First-principles data

AsPt$_{5}$Y in P4/mmm, #123 | DFT (r2SCAN) | calculated electronic band gap 0.0 eV